Simulation summary

formula	case	method	Ta-F distance (breaking bond) [Å]	Ta-F Mayer bond order (breaking bond)	H-H distance (breaking bond) [Å]	H-H Mayer bond order (breaking bond)	Ta-H distance (forming bond) [Å]	Ta-H Mayer bond order (forming bond)
TS of the protolysis TaH<sub>2</sub>F<sub>3</sub>(g) + H<sub>2</sub>(g) → TaH<sub>3</sub>F<sub>2</sub>(g) + HF(g)	singlet path	ωB97X-D3(BJ)	2.22	0.39	1.15	0.26	1.87	0.67